compound	system	method	remark	result
substitutional N on the O site in amorphous In-Zn-O (In:Zn = 1:3)	O site, d(O–Zn) = 1.95, 2.00, 2.03 Å and d(O–In) = 2.05 Å in the defect-free cell	HSE06 (relaxed in HSE06)	a learned potential made the glass; not checked against measurements, and a related check on crystals missed; one site in one model	(+1/0) CTL below the CBM 0.54 eV; (0/−1) CTL below the CBM 0.98 eV; (+1/−1) CTL above the VBM 1.26 eV; (+1/0) CTL above the VBM 1.48 eV; (0/−1) CTL above the VBM 1.04 eV
H interstitial in amorphous In-Ga-Zn-O (In:Ga:Zn = 1:2:1)	averaged over sites	DD-PBE0	a learned potential made the glass; not checked against measurements; some of its traps are shallow in r2SCAN, and may ionise in a larger cell	(+1/−1) CTL below the CBM -0.08 eV; energy of the conduction band minimum relative to the (+1/-1) transition level, after any downhill hop at each charge -0.09 eV
substitutional N at the O site in low-density amorphous InGaZnO4 (ρ = 5.53 g/cm³)	original O-site coordination: 1 Ga + 2 Zn at 1.85, 1.87 and 1.97 Å, respectively	r2SCAN meta-GGA	a learned potential made the glass; not checked against measurements, and a related check on crystals missed; a single hole may be bound too weakly; one site in one model	(+1/0) CTL below the CBM 0.86 eV; (+1/0) CTL above the VBM 0.64 eV
nitrogen incorporated in place of oxygen in an amorphous oxide of In, Ga and Zn in the atomic ratio 2:1:3	original O-site coordination: 1 Ga + 2 In at 1.89, 2.09 and 2.19 Å, respectively	DD-PBE0	a learned potential made the glass; not checked against measurements, and a related check on crystals missed; a single hole may be bound too weakly; one site in one model; may include the glass's own relaxation	(+1/0) CTL below the CBM 0.67 eV; (0/−1) CTL below the CBM 0.61 eV; (+1/0) CTL above the VBM 2.22 eV; (0/−1) CTL above the VBM 2.29 eV
interstitial H in amorphous In-Zn-O with an In/Zn atomic ratio of 2/1	averaged over sites	HSE06 (relaxed in HSE06)	a learned potential made the glass; not checked against measurements; the RPA puts such levels lower in energy; some of its traps are shallow in r2SCAN, and may ionise in a larger cell	(+1/−1) CTL below the CBM -0.97 eV; energy of the conduction band minimum relative to the (+1/-1) transition level, after any downhill hop at each charge -0.98 eV; +1/-1 charge-state transition level measured downward from the CBM (non-hydride configurations excluded at -1) -1.30 eV
interstitial H in amorphous In-Ga oxide (In:Ga = 1:2)	180-atom sample no. 6	HSE06 hybrid DFT	a learned potential made the glass; not checked against measurements; the RPA puts such levels lower in energy	charge transition level ε(+1/-1) below the CBM using the lowest-energy site of each charge state (-1 state restricted to the hydride) -0.61 eV; depth of the thermodynamic transition level ε(+1/-1) below the CBM, using the most stable site for each charge -0.38 eV
O interstitial in amorphous In-Ga-Zn-O (In:Ga:Zn = 10:1:1)	site relaxing to a peroxide at q = 0, first O: d(O–In) = 2.28, 2.28 Å, second O: d(O–Ga) = 1.92 Å, d(O–In) = 2.23, 2.60 Å	DD-PBE0	a learned potential made the glass; not checked against measurements, and a related check on crystals missed; one site in one model; includes a lasting rearrangement of the glass	(0/−2) CTL below the CBM 0.92 eV; (0/−2) CTL above the VBM 1.80 eV
nitrogen incorporated in place of oxygen in an amorphous oxide of In, Ga and Zn in the atomic ratio 3:1:2	O site originally coordinated by three In atoms at 2.08, 2.09 and 2.12 Å	DD-PBE0	a learned potential made the glass; not checked against measurements, and a related check on crystals missed; one site in one model	(+1/−1) CTL below the CBM 0.91 eV; (+1/−1) CTL above the VBM 2.03 eV
interstitial O2 in amorphous In-Ga-O (In:Ga = 1:1)	void-adjacent site whose q = 0 configuration is triplet O2 with neither O metal-bound	HISS	a learned potential made the glass; not checked against measurements, and a related check on crystals missed; one site in one model	(0/−2) CTL below the CBM 0.97 eV; (0/−1) CTL below the CBM 1.06 eV; (−1/−2) CTL below the CBM 0.87 eV
vacant O site in amorphous In–Ga–Zn oxide (In:Ga:Zn = 1:3:6)	154-atom supercell, sample 4	HSE06 (relaxed in HSE06)	a learned potential made the glass; not checked against measurements; the RPA puts such levels lower in energy; corrected for the glass's own relaxation	depth of the thermodynamic transition level ε(+2/0) below the CBM, using the most stable site for each charge 0.13 eV
substitutional N on the O site in amorphous In-Zn-O (In:Zn = 1:1)	O site, d(O–Zn) = 1.92, 1.96, 2.04 Å and d(O–In) = 2.21 Å in the defect-free cell	HSE06 hybrid DFT	a learned potential made the glass; not checked against measurements, and a related check on crystals missed; a single hole may be bound too weakly; one site in one model; includes a lasting rearrangement of the glass	(+1/0) CTL below the CBM -0.18 eV; (+1/0) CTL above the VBM 2.12 eV
peroxo defect of charge +2 arising from hole self-trapping in noncrystalline In-Ga oxide (In:Ga molar ratio 3:1)	located within a few Å of an O atom contributing to the VBM, whose bonds were originally 1.81 Å to Ga and 2.08 and 2.09 Å to In	r2SCAN meta-GGA	a learned potential made the glass; not checked against measurements, and a related check on crystals missed; a single hole may be bound too weakly; one site in one model	(+2/+1) CTL below the CBM 1.13 eV; (+2/+1) CTL above the VBM 0.13 eV
nitrogen incorporated in place of oxygen in an amorphous oxide of In, Ga and Zn in the atomic ratio 2:1:1	O site, d(Ga–O) = 1.83, 1.88 Å and d(In–O) = 2.12 Å in the defect-free cell	HSE06 (relaxed in HSE06)	a learned potential made the glass; not checked against measurements, and a related check on crystals missed; the RPA puts such levels lower in energy; one site in one model	(+1/−1) CTL below the CBM 0.71 eV
interstitial O in amorphous In-Ga-Zn oxide (In:Ga:Zn = 1:4:1)	at a site where it rests at charge 0 as a peroxide ion, with O bonded to Ga at 1.92 Å, Ga at 1.95 Å, and O bonded to Zn at 2.07 Å, In at 2.25 Å	HSE06 hybrid DFT	a learned potential made the glass; not checked against measurements, and a related check on crystals missed; a single hole may be bound too weakly; one site in one model	(0/−1) CTL below the CBM 1.18 eV; (−1/−2) CTL below the CBM 1.55 eV; (0/−1) CTL above the VBM 2.02 eV; (−1/−2) CTL above the VBM 1.64 eV
N on O's site in amorphous Ga-Zn oxide (Ga:Zn = 5:1)	at an O site originally bonded to Ga at 1.82 Å, Ga at 1.84 Å, Ga at 1.95 Å	HSE06 hybrid DFT	a learned potential made the glass; not checked against measurements, and a related check on crystals missed; a single hole may be bound too weakly; one site in one model; may include the glass's own relaxation	(0/−1) CTL below the CBM 1.20 eV; (0/−1) CTL above the VBM 2.15 eV
nitrogen incorporated in place of oxygen in an amorphous oxide of In, Ga and Zn in the atomic ratio 1:1:4	original O-site coordination: 1 Ga + 2 Zn at 1.82, 1.89 and 1.92 Å, respectively	r2SCAN meta-GGA	a learned potential made the glass; not checked against measurements, and a related check on crystals missed; a single hole may be bound too weakly; one site in one model; the holes would rather be in the valence band	(+1/0) CTL below the CBM 1.57 eV; (+1/0) CTL above the VBM -0.32 eV